Q: What does r2SCAN give for an In-for-W substitution (In(W)) in cubic WO2 (#225) (1 in 8)?
A: The ΔE_sub is -2.1 eV.

Task: estimate the MACE-MPA-0+D3(BJ) (machine-learned potential) result for tetragonal K3RbCu2Au2Cl4Br8 (#115) (remark: doubtful: the cell and its end members may not have kept one structure).
Answer: E_mix (ref. Rb2CuAuCl2Br4 and K2CuAuCl2Br4, both I4/mmm) 0.113 meV atom⁻¹

Task: estimate the r2SCAN result for orthorhombic Ba2GaSe (#63).
Answer: density of states within about 0.2 eV of the Fermi energy 0.635 states/eV per atom

Task: estimate the r2SCAN+rVV10 result for a sheet of monoclinic CaTlBr3 (#11) (1 layer).
Answer: electron band mass 1.08 mₑ